{"formula": "orthorhombic Mo3 Re1 V4", "sg": "Fmmm", "xc": "DFT-HSE06", "theoretical band gap [eV]": 0.0}
{"formula": "tetragonal Ga4 Hf1 Sb4 Sc2 Zr1", "sg": "I4mm", "xc": "PET-OMAD-S (machine-learned potential)", "C11 [GPa]": 187.2, "C12 [GPa]": 13.43, "C13 [GPa]": 52.06, "C33 [GPa]": 107.8, "C44 [GPa]": -14.55, "largest normal-mode wavenumber at the simulation cell's Brillouin-zone center [cm^-1]": 252.0}